corundum (aluminum(III) oxide), (C_O–C_Al) defect complex, global-minimum configuration found for each charge state
functional: HSE06 hybrid DFT
remark: not checked against measurements
ΔE_f (q = -1, E_F = E_VBM) at a hydrostatic volume change ΔV/V_0 = -1.5%: 76 meV
ΔE_f (q = -1, E_F = E_VBM) at a hydrostatic volume change ΔV/V_0 = +1.5%: -84 meV
strain-induced shift in formation energy under -2% in-plane biaxial strain on (001), q = -1, E_F = E_VBM: -164 meV
strain-induced shift in formation energy under +2% in-plane biaxial strain on (001), q = -1, E_F = E_VBM: -107 meV
change in defect formation energy at -1% strain under uniaxial stress along [100] for charge state -1, most favorable orientation, Fermi level at the VBM: -33 meV
change in defect formation energy at +1% strain under uniaxial stress along [100] for charge state -1, most favorable orientation, Fermi level at the VBM: -30 meV

ferroelectric orthorhombic hafnium(IV) oxide, (Ta_Hf–Mg_Hf) defect complex, charge -2, spin 1/2, about C1 symmetry, nucleus: O with 3 Hf at 2.11 to 2.20 Å and 1 Ta at 2.24 Å, 2.24 Å from the atom with the most spin
functional: HSE06 hybrid DFT
remark: the electron may be partly the host's own
isotropic part of the ¹⁷O hyperfine tensor: -0.24 MHz
anisotropic ¹⁷O hyperfine coupling constant b (A∥ = a + 2b): -3.92 MHz
¹⁷O quadrupolar coupling constant C_Q: -0.85 MHz
quadrupolar asymmetry parameter η_Q: 0.87
Voronoi atomic spin population ρ: 0.040 electrons
p-orbital spin population in the atom's PAW sphere: 0.010 electrons

Mo(acac)3 on Mo(110) precovered with 14.3 × 10¹⁴ Al atoms/cm², 1.75 nm² cell, acac: acetylacetonate
functional: RPBE//rev-vdW-DF2
remark: the same calculation in rev-vdW-DF2 missed its lab check on clean surfaces; it binds differently on the clean surface
adsorption energy difference from the bare surface (positive if weaker): 2.53 eV

HCl* on NiSi2(111) (Si-terminated) with 8.7 Cl per nm² pre-adsorbed, simulation cell of 1.15 nm² in the surface plane
functional: RPBE//rev-vdW-DF2
remark: the same calculation in rev-vdW-DF2 missed its lab check on clean surfaces; the surface itself rearranges
energy of adsorption (negative = exothermic): 0.05 eV
adsorption energy difference from the bare surface (positive if weaker): 0.03 eV